| Formula | Case | Functional | Wiberg bond index (WBI) for Ba–O(carboxyl) | Wiberg bond index between Ba and the ligand's alcohol OH | Maximum Ba–OH₂ Wiberg bond index |
|---|---|---|---|---|---|
| aqueous [Ba(C6H6O7)(H2O)8] | distorted bicapped square antiprismatic, singlet, ligand bound by 1 alcohol OH and 1 carboxyl O, protonated at carboxyl O and coordinated alcohol O; ligand, in any protonation state: citrate | ωB97M-V/SMD//B3LYP-D4 with no outer waters | 0.04 | 0.03 | 0.04 |